Computed values

A neutral vacant Sr site (site 2 of 2) in NaSr2InBr6 in R3 (30-atom cell, from the pure elements) was studied in HSE06 (remark: doubtful: it includes the strain energy of another functional's geometry), where its formation enthalpy equals 5.53 eV. Within PBEsol, Pb substituting for Bi in Pd6CuBi in P4/mmm (1 in 4) is found to have a density of states within about 0.4 eV of the Fermi energy of 0.925 states/eV per atom.